With PBEsol, we obtain for TiO<sub>2</sub> (rutile) ((001) film strained 25% of the way to the lattice of SnO2, space group I212121, the ideal rutile cell's axes a ≤ b) (remark: the same calculation in PBEsol on the r2SCAN+rVV10 structure missed its lab check; its symmetry isn't settled) an optical permittivity along a of 7.03, an optical permittivity along b of 7.03 and an optical permittivity along c of 8.71.
Calculations on perovskite SrTiO<sub>3</sub> with 1 Al substituting for Ti and 1 H interstitial per 4 formula units (most stable configuration found, fully relaxed, P1 symmetry, pseudocubic a ≤ b ≤ c) with LDA (remark: the same calculation in PBEsol on the r2SCAN+rVV10 structure missed its lab check) yield an optical permittivity along a of 5.27, an optical permittivity along b of 5.49 and an optical permittivity along c of 5.25.